First-principles data

[PBEsol on HSE06 geometries] Si2N2O [Cmc21], Al on Si's site, charge +1, spin 1, about C1 symmetry, nucleus: Si with 1 O at 1.60 Å and 3 N at 1.70 to 1.77 Å, 1.77 Å from the atom with the most spin (remark: the isotropic part lacks core polarization): ²⁹Si Fermi contact term = 8.59 MHz, ²⁹Si dipolar hyperfine coupling T (A∥ = a_iso + 2T) = 0.16 MHz
[r2SCAN on HSE06 geometries] Si-I, V(Si) defect, charge +1, spin 1/2, about D2d symmetry, nucleus: Si with 3 Si at 2.34 to 2.40 Å, with the most spin, mean of 4 alike (remark: the ground state is unsure; may not be the lowest state of this charge; not fully relaxed; not the lowest state that a search found; the isotropic part lacks core polarization): ²⁹Si Fermi contact term = -133 MHz, ²⁹Si dipolar hyperfine coupling T (A∥ = a_iso + 2T) = -17.2 MHz
[DD-PBE0 on HSE06 geometries] quartz (SiO2) [P3221], F(O)–V(Si) pair, charge 0, spin 1/2, about C1 symmetry, nucleus: Si with 4 O at 1.61 to 1.65 Å, 1.65 Å from the atom with the most spin (remark: the isotropic part lacks core polarization): ²⁹Si Fermi contact term = 45.7 MHz, ²⁹Si dipolar hyperfine coupling T (A∥ = a_iso + 2T) = -1.12 MHz
[DD-PBE0 on HSE06 geometries] HfSiO4 [I41/amd], vacancy of Hf, charge -1, spin 1/2, about C1 symmetry, nucleus: Si with 4 O at 1.58 to 1.66 Å, 3.24 Å from the atom with the most spin (remark: this charge is never the stable one; the isotropic part lacks core polarization): ²⁹Si Fermi contact term = 0.71 MHz, ²⁹Si dipolar hyperfine coupling T (A∥ = a_iso + 2T) = -0.36 MHz
[HSE06] β-Si3N4, B(Si)–P(Si) pair, charge +1, spin 1/2, about C1 symmetry, nucleus: Si with 4 N at 1.72 to 1.77 Å, 3.25 Å from the atom with the most spin (remark: the isotropic part lacks core polarization): ²⁹Si Fermi contact term = 4.97 MHz, ²⁹Si dipolar hyperfine coupling T (A∥ = a_iso + 2T) = -0.47 MHz
[DD-PBE0 on HSE06 geometries] 4H-SiC [P63mc], interstitial Ni, 4H polytype, charge +2, spin 1, about C3v symmetry, nucleus: Si with 4 C at 1.87 to 1.91 Å, 3.97 Å from the atom with the most spin, mean of 3 alike (remark: the isotropic part lacks core polarization): ²⁹Si Fermi contact term = -13.1 MHz, ²⁹Si dipolar hyperfine coupling T (A∥ = a_iso + 2T) = -3.01 MHz
[HSE06] zinc-blende Si0.5Ge0.5, V(Ge)–V(Si) pair, an ordered alloy, charge -1, spin 1/2, about C1 symmetry, nucleus: Si with 3 Ge at 2.47 to 2.61 Å and 2 Si at 2.78 to 2.82 Å, 4.41 Å from the atom with the most spin (remark: the ground state is unsure; sensitive to the k-mesh; rough, as it's sensitive to the k-mesh; the isotropic part lacks core polarization): ²⁹Si Fermi contact term = -46.5 MHz, ²⁹Si dipolar hyperfine coupling T (A∥ = a_iso + 2T) = 2.33 MHz